Simulation summary

Task: estimate the PBEsol ΔSCF on r²SCAN+rVV10 geometries result for a surface Si atom (bonded to Cl and 2 Si, and to O of the adsorbate; 1.9 Å below the adsorbate-free surface's top heavy atom; one of 2 alike) beside reacted N2O (split into N2 (with no bond to the surface) and O (on Si)) on Si(100)-(2×1), with one Cl on each dimer atom (coverage 0.85 per nm²) (remark: other products may be lower).
Answer: Si 2p3/2 XPS peak position on a binding-energy scale zeroed at the adsorbate-free surface's vacuum level and calibrated with one measured line 106.53 eV and Si 2p3/2 core-level shift with respect to the substrate line 1.53 eV

Q: What does vdW-DF2 give for Sn(NMe2)4 adsorbed on TiN(111), with a full layer of NH in the places of the next N (coverage 1.08 per nm², intact) (remark: not checked against measurements; an idealized termination)?
A: The E_ad (negative values indicate attraction to the surface) is -0.80 eV.